crystal	case	functional	remark	result
defect complex of an oxygen vacancy and an added nitrogen atom near the a-Al$_{2}$O$_{3}$/a-In$_{3}$GaZn$_{2}$O$_{8}$ heterointerface	0.4 Å from interface 2 on the amorphous Al$_{2}$O$_{3}$ side	HSE06	one site in one model; a metastable level; this method missed its lab check	transition level above valence band of amorphous In3GaZn2O8 (0/-1) 1.31 eV
an O vacancy near the interface of amorphous HfO2 on amorphous In3GaZn2O8	0.5 Å into the amorphous In3GaZn2O8 from interface 1, at a site bonded to 1 Ga + 1 Hf + 1 Zn	r²SCAN	one site in one model; the glass itself may hold the carrier; a lower structure may be missing; the same calculation in HSE06 missed its lab check	transition level above valence band of amorphous In3GaZn2O8 (+2/0) 0.87 eV